formula  symmetry  theory  remark  ΔE_f [eV per atom]  measured
Ag2GeHgSe3Te  Cm  PET-OMAD-S+D3(BJ) (machine-learned potential)  -  -0.06  -
delafossite CoO2Pd  -  RPA@r2SCAN  -  -0.95  -
MnCo4Ga3  R-3m  SCAN+rVV10  doubtful: it includes the strain energy of another functional's geometry  -0.28  -
zinc silicate-II  -  r²SCAN  -  -2.25  Zn2SiO4 (R-3): formation enthalpy = -1636.7 kJ/mol (298 K)
GaNbO4  I-4m2  AM05  -  -2.35  -
LiTiPdGa intermetallic  F-43m  RPA@r2SCAN  -  -0.60  -
TaNbPd10  C2/m  PET-OMat-S (machine-learned potential)  -  -0.39  -
CHfNTi  P2/m  GGA-PBEsol  -  -1.44  -
KTlSr2Br6  R3  r²SCAN  -  -2.14  -
W3Rh5  Amm2  HSE  -  -0.25  -
As2Ba2OPb2  I4/mmm  r²SCAN  -  -1.09  -
Ag2BeSeSnTe3  P1  HSE  -  -0.34  -
Sr2Zn3Al intermetallic  Cm  r2SCAN+SOC  -  -0.26  -
Na3ZnF6  R3  SevenNet-l3i5 (machine-learned potential)  -  -2.38  -
WZn2Ag intermetallic  P4/mmm  AM05  -  0.11  -
ZrSn7O16 (zirconium tin oxide)  P1  DFT-LDA  doubtful: it includes the strain energy of another functional's geometry  -2.19  -
CdHgZn5O7 (cadmium mercury zinc oxide)  R3m  r²SCAN  -  -1.32  -
Li3TaS4 (lithium tantalum sulfide)  P-43m  r²SCAN  -  -1.36  -
BeZn2O3 (beryllium zinc oxide)  Imm2  r²SCAN  -  -2.05  -
GaInPSb  Pmm2  HSE  -  -0.24  -
WPt4Al3 intermetallic  P4/mmm  r²SCAN  -  -0.76  -
In2Ga2AlN5 (indium gallium aluminum nitride)  Imm2  PET-OMAD-S+D3(BJ) (machine-learned potential)  -  -0.56  -
zinc cyanamide (ZnCN2)  I-42d  MS2  doubtful: it includes the strain energy of another functional's geometry  0.04  -
ZrAuAl intermetallic  F-43m  WC  -  -0.62  -
CaAg2P (calcium silver phosphide)  Cm  r²SCAN  -  -0.39  -
TaNbWMo intermetallic  I4/mmm  r²SCAN  -  -0.12  -
Hf2ZrS6 (hafnium zirconium sulfide)  Cm  AM05  doubtful: it includes the strain energy of another functional's geometry  -1.43  -
V3Mo3Ge2Si  P-62m  GGA-PBEsol  -  -0.31  -
HYSe2  R3m  TPSS  doubtful: it includes the strain energy of another functional's geometry  -0.81  -
Ti4IrPd intermetallic  P4/mmm  HSE  -  -0.68  -
Y6Zn3HgIn2 intermetallic  I4mm  DFT-LDA  doubtful: it includes the strain energy of another functional's geometry  -0.49  -
CrAu5  Cmmm  HSE  -  -0.09  -